| crystal | system | method | remark | transition level above valence band of In0.5Ga0.5As (+3/+1) [eV] |
|---|---|---|---|---|
| an As vacancy near the interface of Al2O3 on As-terminated In0.5Ga0.5As(001) | 1.1 Å into the In0.5Ga0.5As from interface 1, the upper As-terminated (001) face of In0.5Ga0.5As against Al2O3, at a site bonded to 1 Al + 1 Ga + 1 In | HISS | one site in one model; not converged with the cell's size; the same calculation in HSE06 missed its lab check | 0.39 |